Computed values

Lu5Si3O in I4/mcm
functional: r²SCAN
electron occupation of the 2p subshell per oxygen atom: 4.8
normalized first moment of the occupied O 2p projected density of states about EF: -6.28 eV

Mg2RhAg2 in Cmmm
functional: r²SCAN
electron occupation of the 4d subshell per rhodium atom: 8.9
normalized first moment of the occupied Rh 4d projected density of states about EF: -2.08 eV
electron occupation of the 4d subshell per silver atom: 9.9
normalized first moment of the occupied Ag 4d projected density of states about EF: -4.99 eV

La3Zn2Al in P-3m1
functional: r²SCAN
electron occupation of the 5d subshell per lanthanum atom: 2.5
normalized first moment of the occupied La 5d projected density of states about EF: -1.63 eV
electron occupation of the 4f subshell per lanthanum atom: 0.1
normalized first moment of the occupied La 4f projected density of states about EF: -0.94 eV
electron occupation of the 3d subshell per zinc atom: 9.9
normalized first moment of the occupied Zn 3d projected density of states about EF: -7.19 eV

TiNbMoIr in F-43m
functional: r²SCAN
electron occupation of the 5d subshell per iridium atom: 7.8
normalized first moment of the occupied Ir 5d projected density of states about EF: -4.02 eV